crystal; symmetry; system; functional; remark; specific surface energy [J m⁻²]
(11-20)-oriented C1 Ge2 Si2 Sn1 surface; P3m1; 7.6 Å thick film; PBEsol+D3(BJ); doubtful: it includes the strain energy of another functional's geometry; 1.40